Simulation summary

1. monoclinic lithium calcium niobium oxide (Li3Ca2NbO6) (space group C2/m): DFT (r2SCAN) calculated E_g 4.34 eV